NiPdSn8 (C222) by r2SCAN => density 7.881 g/cm³, ⟨dNN⟩ 2.721 Å, unit cell dimension a 6.374 Å, b-axis lattice constant 11.57 Å, unit-cell edge length c 6.370 Å, average bond length from Pd to its 8 closest atoms 2.809 Å
CrRuIr6 (P4/mmm), Ag substituting for Ru, 1 in 4 by r2SCAN => unit cell dimension a 5.412 Å, unit-cell edge length c 3.830 Å, mean distance between the dopant and its 12 nearest neighbours 2.765 Å, volume change per atom 0.571 %
CaAuCuGe2 (I-4m2), (100) face, 4.2 Å film by LDA (remark: doubtful: it includes the strain energy of another functional's geometry) => surface energy 1.19 J m-2
Pt4Cu (I4/m), (110) face, 4.3 Å film by r2SCAN => surface energy 2.32 J m-2
Zr5NbC6 (C2/m), N_C defect (site 2 of 2), 1 in 18 by PBEsol => substitution energy -2.04 eV
RhPt2Cu4Ni (I4/mmm) by r2SCAN => calculated bandgap 0.00 eV
Au3Cu (I4/mmm), (100) face, 9.9 Å film by LDA (VWN) => calculated bandgap 0.00 eV; vs measured: bulk Au3Cu (ordered L1_2, Pm-3m): band gap 0 eV (metallic, no gap)
MoBiF6 (R-3), Sb_Bi defect, 1 in 4 by r2SCAN => substitution energy 0.88 eV